Calculated properties

monoclinic ordered Sn0.5Si0.5 (space group P21) by DFT-LDA -> density of states within about 0.4 eV of the Fermi level 0.173 states/eV per atom
CsMo2O6 (space group Fd-3m) by DFT-LDA -> density of states within about 0.4 eV of the Fermi level 0.507 states/eV per atom, largest spin moment on one atom 0.000 μB
monoclinic Co4IrSi10 (space group C2/m) by r²SCAN -> density of states within about 0.4 eV of the Fermi level 0.313 states/eV per atom
monoclinic HfW3O8 (space group P2/m) by DFT-LDA -> density of states within about 0.4 eV of the Fermi level 0.368 states/eV per atom
hexagonal NaSb3O9 (space group P6/mmm), (0001)-plane biaxial strain: +1% by GGA-PBE (remark: doubtful) -> density of states within about 0.4 eV of the Fermi level 0.526 states/eV per atom
trigonal WNb3S7Se (space group P3m1), (0001)-plane biaxial strain: +0.5% by PBE+D3(BJ) (remark: doubtful) -> density of states within about 0.4 eV of the Fermi level 0.532 states/eV per atom
monoclinic W2HfSnTe8 (space group C2/m) by GGA-PBE -> density of states within about 0.4 eV of the Fermi level 0.534 states/eV per atom
monoclinic TaNbC (space group Pm) by GGA-PBE -> density of states within about 0.4 eV of the Fermi level 0.381 states/eV per atom
cubic Mn4Ni3Pd (space group Im-3m) by r²SCAN -> density of states within about 0.4 eV of the Fermi level 0.533 states/eV per atom, spin polarisation near the Fermi level 4.33 %, largest spin moment on one atom 3.777 μB
monoclinic LiZn2O3 (space group C2/c), -1.6% [010] uniaxial strain by r²SCAN+D3(BJ) (remark: doubtful) -> density of states within about 0.4 eV of the Fermi level 0.544 states/eV per atom
FeSe (space group Cmme), -1.2% biaxial strain in the (001) plane by rev-vdW-DF2 -> density of states within about 0.4 eV of the Fermi level 0.666 states/eV per atom, largest spin moment on one atom 1.346 μB, energy relative to the unstrained cell 2.242 meV/atom, mean in-plane stress, positive in tension -1.611 GPa
FeCoNi2B4 (space group Cm) by LDA (VWN) -> density of states within about 0.4 eV of the Fermi level 0.489 states/eV per atom, spin polarisation near the Fermi level -8.28 %, largest spin moment on one atom 0.892 μB
hexagonal InB2N3 (space group P-6m2) by r²SCAN+D3(BJ) -> density of states within about 0.4 eV of the Fermi level 0.301 states/eV per atom
orthorhombic ordered Ni2Ge0.75Si0.25 (space group Pmm2) by r²SCAN -> density of states within about 0.4 eV of the Fermi level 0.531 states/eV per atom
hexagonal MgRh6P4 (space group P-6m2), (0001)-plane biaxial strain: -1% by GGA-PBEsol -> density of states within about 0.4 eV of the Fermi level 0.436 states/eV per atom, energy relative to the unstrained cell 2.854 meV/atom, mean in-plane stress, positive in tension -3.186 GPa
hexagonal ordered SnS0.5Se1.5 (space group P-6m2), lattice parameters set to W2SSe3 values by LAK (remark: doubtful) -> density of states within about 0.4 eV of the Fermi level 0.551 states/eV per atom
gamma′-Fe4C, treated as non-magnetic by DFT-LDA -> density of states within about 0.4 eV of the Fermi level 2.078 states/eV per atom
TaRuO4 (space group P21/c) by GGA-PBE (remark: doubtful) -> density of states within about 0.4 eV of the Fermi level 0.491 states/eV per atom, spin polarisation near the Fermi level -59.08 %
orthorhombic HfMoCo2Si2 (space group Pmc21), (001)-plane biaxial strain: -1.5% by WC -> density of states within about 0.4 eV of the Fermi level 0.560 states/eV per atom
hexagonal Sc5Sn3 (space group P63/mcm), lattice parameters set to Ti5Sn3 values by MS2 -> density of states within about 0.4 eV of the Fermi level 0.673 states/eV per atom
orthorhombic Nb3Ru2Al7 (space group Fmmm) by GGA-PBE -> density of states within about 0.4 eV of the Fermi level 0.700 states/eV per atom
trigonal In3NAsSb (space group P3m1), pressurized to 0.5 GPa by r²SCAN -> density of states within about 0.4 eV of the Fermi level 0.123 states/eV per atom
Ti4PtNi3Si4 (space group Pm), +2.4% biaxial strain in the (001) plane, other dimensions held by GGA-PBEsol (remark: doubtful: the average over energy may be far from the value at the Fermi level itself, and can even change the other way) -> density of states within about 0.4 eV of the Fermi level 0.559 states/eV per atom
monoclinic Ta2Mo2S5Se3 (space group Pm), (001)-plane biaxial strain: -1% by PBE+D3(BJ) (remark: doubtful) -> density of states within about 0.4 eV of the Fermi level 0.468 states/eV per atom